Simulation summary

formula; system; functional; remark; integrated molar absorption coefficient summed over their IR stretching bands (before the step, field normal to the surface) [km/mol]
otherwise H-covered Si(110); cell's unreacted Si-H bonds (7, held in place) around the step Cl* + H* → HCl(g) (at two bonded surface atoms (Ge-Cl and Ge-H)), 1.3 nm² cell; PBEsol Born charges; "not checked against measurements; rough, from few k-points"; 45